First-principles data

Calculations on the aqueous cleavage of the Si-O bond of Si(OH)3-OSiF3 (a cluster model of SiO2) by H3PO4 (3 further explicit waters, etchant at 1 mol/L, associative path) with r²SCAN-D4/SMD//B3LYP-D4 (remark: this method missed its lab check; the change with temperature is unreliable) yield a log10 of the Eyring rate per bond in s⁻¹ (80 °C, 1 mol/L of etchant) of 2.1 and a log10 of the Eyring rate per bond in s⁻¹ (160 °C, 1 mol/L of etchant) of 1.9.

With r²SCAN-D4/SMD//B3LYP-D4, we obtain for the breaking of the silicon-silicon bond in Si(SiH3)2(OH)-SiH3 (a molecular model of silicon) by HF under aqueous conditions (no further explicit waters, etchant at 1 mol/L, direct path with no adduct) (remark: this method missed its lab check; the change with temperature is unreliable) a log10 of the Eyring rate per bond in s⁻¹ (80 °C, 1 mol/L of etchant) of -9.7.